Calculated properties

formula; symmetry; method; remark; result; expt.
La5ScZn6; Immm, no. 71; r2SCAN; metallic, and in good metals electrons carry most of the heat; "Pugh's ductility index (B/G) 2.18; longitudinal sound velocity 3.60 km/s; shear sound velocity 1.92 km/s; average sound speed v_avg 2.15 km/s; Debye temperature θD 219 K; κL,min 0.49 W/mK"; -
CsCl-type ScIr; -; r2SCAN; -; "imaginary dielectric function ε2 (interband only) at 0.5 eV 98; imaginary dielectric function ε2 (interband only) at 0.75 eV 78; imaginary dielectric function ε2 (interband only) at 1 eV 74; imaginary dielectric function ε2 (interband only) at 1.25 eV 41; imaginary dielectric function ε2 (interband only) at 1.5 eV 25; imaginary dielectric function ε2 (interband only) at 2 eV 12"; -
MgCr2HfS6; R3, no. 146; r2SCAN; -; stiffness matrix element C15 0.1 GPa; -
Ba5Pt2In; Immm, no. 71; r2SCAN; -; "minimum Ba–Pt interatomic distance 3.17 angstrom; minimum Ba–In interatomic distance 3.93 angstrom"; -
Ca2Au4Zn3In; P-4m2; r2SCAN; -; "plasma energy 5.17 eV; root-mean-square Fermi velocity 7.11 ×10⁵ m/s; ρ·λ 14.2 ×10⁻¹⁶ Ω m²; ħω_p,min 3.52 eV; maximum plasma frequency 5.83 eV; ρ0λ along the best axis 11.3 ×10⁻¹⁶ Ω m²"; -
BaCu2GeSe4; I222; HSE06; -; computed band gap 0.98 eV; BaCu2GeSe4 (trigonal, P31): band gap 1.88 eV (single crystal)
LaNiGe3; Cmmm, no. 65; r2SCAN; -; volume per atom 19.4 Å3/atom; -
KPb2MnBr8; P2/m; r2SCAN+U+rVV10; -; "number of electrons in occupied 3p states per K atom 6.0; occupied K 3p band center relative to the Fermi level -12.01 eV; number of electrons in occupied 6s states per Pb atom 1.9; occupied Pb 6s band center relative to the Fermi level -6.63 eV; number of electrons in occupied 6p states per Pb atom 1.4; number of electrons in occupied 3d states per Mn atom 5.2"; -
Sr2Pd4ZnSn3; P-4m2; r2SCAN; -; "imaginary dielectric function ε2 (interband only) at 0.5 eV 79; imaginary dielectric function ε2 (interband only) at 0.75 eV 48; imaginary dielectric function ε2 (interband only) at 1 eV 29; imaginary dielectric function ε2 (interband only) at 1.25 eV 21; imaginary dielectric function ε2 (interband only) at 1.5 eV 16; imaginary dielectric function ε2 (interband only) at 2 eV 9.3"; -
Ta4Pt5Ge5; I-4, no. 82; r2SCAN; -; "hull distance 0.0 meV atom⁻¹; E_coh per atom 6.22 eV/atom; crystallographic density Dx 12.68 g/cm^3; formation energy with SOC -0.535 eV/atom"; -
Ba2SiSe4; P2_1/c, no. 14; r2SCAN+rVV10; -; "hull distance 25 meV atom⁻¹; E_coh per atom 4.56 eV/atom; crystallographic density Dx 4.87 g/cm^3"; Ba2SiSe4 (monoclinic, P21/m): density 4.9 g/cm³ (calculated from X-ray cell)
TiVSb; I4/mmm; r2SCAN; -; "imaginary dielectric function ε2 (interband only) at 0.5 eV 49; imaginary dielectric function ε2 (interband only) at 0.75 eV 40; imaginary dielectric function ε2 (interband only) at 1 eV 35; imaginary dielectric function ε2 (interband only) at 1.25 eV 30; imaginary dielectric function ε2 (interband only) at 1.5 eV 23; imaginary dielectric function ε2 (interband only) at 2 eV 17"; -
Pd8AgSi2; Immm, no. 71; r2SCAN; -; "ε′(633 nm) -9.9; ε2 at 633 nm 20"; -
Ti3Ta; Cmcm, no. 63; r2SCAN; -; "color coordinate L* 80; CIELAB a* (+ red, − green) -1; b* 3; C* 3"; -
Pd9Ge2Bi; P4/mmm, no. 123; r2SCAN; -; "unscreened Drude plasma energy 2.93 eV; lowest bare plasma energy over all polarisations 2.47 eV; lowest plasmon excitation energy 14.17 eV; −ε′/ε″ (633 nm) 0.19; total solar absorptance of an opaque surface 37 %; light transmittance τv of a 10 nm layer 12 %"; -
In2Te5; I4/m, no. 87; r2SCAN+rVV10; -; "me* in the ab plane 0.66 mₑ; me*[001] 0.16 mₑ"; -